Computed values

Compound & Space group & System & Method & Remark & Result \\
\hline
HfO2 (tetragonal, P42/nmc) with [Y] = 12.5% of cation sites, compensating [V_O] = 3.12% of O sites and the dopants filling consecutive cation planes normal to the FE-phase b axis one by one & - & Hf28Y4O62 periodic cell, no epitaxial constraint, relaxed lattice & r2SCAN & the same calculation in r2SCAN+rVV10 missed its lab check; the tetragonal cell is distorted, and is tetragonal only on average & mean static relative permittivity at constant strain 26.8; smallest principal component of the clamped static dielectric tensor 22.6; intermediate principal static dielectric constant (strain-clamped) 26.5; highest principal static relative permittivity at constant strain 31.3 \\
amorphous phase of InGaZnO4 (270 K/ps quench) & - & O atom (of a hydroxyl; neighbours Zn at 2.09 Å (which has 4 O), In at 2.28 Å (6 O), In at 2.52 Å (6 O); H at 0.977 Å; 0.98 Å from the defect) at interstitial H (charge +1; as a hydroxyl; nearest metals Zn at 2.4 Å, Zn at 2.6 Å, In at 2.7 Å, Ga at 3.0 Å and In at 3.0 Å), 1 eV broadening applied, energy calibrant: measured ZnO peak & r2SCAN with half a core hole & not checked against measurements; a learned potential made the glass; includes a lasting rearrangement of the glass & O K-edge absorption cross section at the 1st of 2 peaks 1.42 Mb; O K-edge XANES peak height (absolute cross section, 2nd of 2 peaks) 0.51 Mb \\
the reaction Al(C2H5)2Cl* → Al(C2H5)2* + Cl* on Al/Cu-terminated θ-CuAl2(101) & - & - & rev-vdW-DF2 & this method missed its lab check; the top lies below the separated reactants or products & E_a from the adsorbed reactant 0.12 eV; saddle-point energy with respect to the gaseous reactant -1.33 eV \\
2H-MoS2 & P63/mmc & F on S's site next to N on S's site, 2H polytype, at the measured lattice, charge 0, C3v symmetry, atom: the defect's F, with 3 Mo and 1 N as neighbours & r2SCAN & - & Einstein wavenumber ν̃_E in the stiffest direction with the remaining atoms held fixed 409 cm^-1; second-highest vibrational wavenumber from the single-atom partial Hessian (all other atoms frozen) 212 cm^-1; single-atom vibrational frequency in the softest direction with all other atoms frozen 210 cm^-1 \\
In-Ga-O in the amorphous phase (In:Ga at. ratio 3:1) & - & O atom (bonded to 3 Ga at 1.85 to 2.06 Å), quenched sample no. 8, free of defects & LAK on r2SCAN geometries & such values missed their lab check; a learned potential made the glass & ¹⁷O NMR quadrupolar coupling parameter C_Q 4.72 MHz \\
bare Cu(110) & - & ordered monolayer of the amine C18H39N (R-NH2 → RNH2*, R = octadecyl), 5.58 molecules per nm², 1 per cell & rev-vdW-DF2 & - & number of tail bonds in the gauche conformation 0 per cell; average number of bonds to the surface 1 per molecule; adsorbate–substrate bond distance r(N–Cu) 2.11 Å \\
BP (F-43m) with C on 6.25% of the B sites (2.7×10²¹ cm⁻³) & - & periodic array of neutral dopants, at the undoped r2SCAN lattice, no spin-orbit coupling & TASK on r2SCAN geometries & the same calculation in HSE06 missed its lab check; the Fermi level is uncertain & Fermi energy measured from the top of the valence band 1.866 eV \\
m-Hf0.5Zr0.5O2 (-111) slab in vacuum (P21/c, 6 cation layers) & - & Hf and Zr in alternate planes, 2×1 cell, bare, doped with 1 Si for Hf per 88 Å² cell, dopants in the middle layers & one-shot HSE06 on r2SCAN+rVV10 orbitals and geometries & not checked against measurements & Si incorporation energy with uptake of α-cristobalite SiO2 and release of monoclinic HfO2 2.301 eV per Si \\